Simulation summary

| Crystal | Space group | Theory | Average electron effective mass [m0] |
|---|---|---|---|
| ordered W0.5Mo0.5SSe | #26 | vdW-DF3-opt2 | 0.63 |